Simulation summary

According to r2SCAN+rVV10, RbK4F5 (C2/m) has a conduction-band effective mass of 0.52 mₑ.
At the MS1 level, orthorhombic ScBa<sub>2</sub>TaO<sub>6</sub> (Amm2) shows a conduction-band effective mass of 0.95 mₑ.
According to r²SCAN, tetragonal Cs<sub>2</sub>TeI<sub>4</sub> (I4/mmm) has a conduction-band effective mass of 0.59 mₑ.
At the GGA-PBEsol level, orthorhombic K<sub>4</sub>Br<sub>2</sub>IClF<sub>4</sub> (Amm2) shows a conduction-band effective mass of 1.01 mₑ.
According to GGA-PBEsol, tetragonal CaWSe<sub>2</sub>O<sub>2</sub> (I4<sub>1</sub>) (remark: doubtful) has a conduction-band effective mass of 1.00 mₑ.
According to rVV10, trigonal ZrHf<sub>2</sub>S<sub>3</sub>Se<sub>3</sub> (P3m1) has a conduction-band effective mass of 0.60 mₑ.
At the r²SCAN level, tetragonal Li<sub>2</sub>MgPbSe<sub>4</sub> (I-4) (remark: doubtful) shows a conduction-band effective mass of 0.35 mₑ.
At the LMBJ level, monoclinic Cs<sub>2</sub>Rb<sub>2</sub>Au<sub>2</sub>HCl (P2/m) shows a conduction-band effective mass of 0.75 mₑ.
At the vdW-DF2 level, monoclinic Mg<sub>3</sub>PBr<sub>3</sub> (Pm) shows a conduction-band effective mass of 0.26 mₑ.
At the WC level, CdNb2O6 (C2/m) shows a conduction-band effective mass of 1.64 mₑ.
According to r²SCAN, cubic Li<sub>4</sub>Ta<sub>3</sub>NbO<sub>12</sub> (Im-3m) (remark: doubtful) has a conduction-band effective mass of 0.43 mₑ.
At the r²SCAN level, NaInS2 (R3m) shows a conduction-band effective mass of 0.53 mₑ.
At the LDA level, triclinic Y<sub>4</sub>Al<sub>3</sub>GaO<sub>12</sub> (P-1) shows a conduction-band effective mass of 0.60 mₑ.
At the BEEF-vdW level, monoclinic Ti<sub>2</sub>HgBr<sub>4</sub> (C2/m) (remark: doubtful: the gap is so narrow that the bands may be inverted) shows a conduction-band effective mass of 2.10 mₑ.
According to HISS, tetragonal Cs<sub>2</sub>SeI<sub>4</sub> (I4/mmm) has a conduction-band effective mass of 0.57 mₑ.
At the r²SCAN level, ScSbO3 (C2/m) shows a conduction-band effective mass of 0.95 mₑ.
According to TASK, orthorhombic MgSnPAs (I2<sub>1</sub>2<sub>1</sub>2<sub>1</sub>) has a conduction-band effective mass of 0.21 mₑ.
At the vdW-DF level, trigonal ZrHf<sub>2</sub>S<sub>2</sub>Se<sub>4</sub> (P3m1) shows a conduction-band effective mass of 0.72 mₑ.
At the r²SCAN level, BeCdPo2 (Pmn21) shows a conduction-band effective mass of 0.05 mₑ.
At the mTASK level, rhombohedral Mg<sub>4</sub>GeSn (R-3m) shows a conduction-band effective mass of 0.23 mₑ.
According to optB88-vdW, monoclinic Hf<sub>2</sub>N<sub>2</sub>AtBr (C2/c) has a conduction-band effective mass of 0.46 mₑ.
At the r²SCAN level, monoclinic ZnBiS<sub>2</sub>Cl (C2/m) (remark: doubtful) shows a conduction-band effective mass of 0.57 mₑ.
At the HSE06 level, SrCu2O4 (I41/a) shows a conduction-band effective mass of 3.24 mₑ.
According to HSE06, trigonal GeSc<sub>4</sub>STe<sub>6</sub> (P-3m1) has a conduction-band effective mass of 0.71 mₑ.
At the LDA level, tetragonal Al<sub>4</sub>PAs<sub>3</sub> (P-4m2) shows a conduction-band effective mass of 0.30 mₑ.
According to GGA-PBEsol, orthorhombic Al<sub>3</sub>B<sub>2</sub>As<sub>5</sub> (Imm2) has a conduction-band effective mass of 0.32 mₑ.
According to mBEEF, tetragonal RbKCdTe<sub>2</sub> (I-4m2) has a conduction-band effective mass of 0.20 mₑ.
At the PBEsol+D3(BJ) level, orthorhombic SrCaSn<sub>2</sub>O<sub>6</sub> (Amm2) shows a conduction-band effective mass of 0.31 mₑ.
At the LAK level, tetragonal Rb<sub>2</sub>CaCl<sub>2</sub>I<sub>2</sub> (I4/mmm) shows a conduction-band effective mass of 0.35 mₑ.
At the MGGAC level, rhombohedral CaHgSe<sub>2</sub> (R-3m) shows a conduction-band effective mass of 0.36 mₑ.
According to r2SCAN+D3(BJ), NaScH4 (Cmcm) has a conduction-band effective mass of 1.01 mₑ.
According to mBJ, BeHgGeTe4 (I-4) has a conduction-band effective mass of 0.28 mₑ.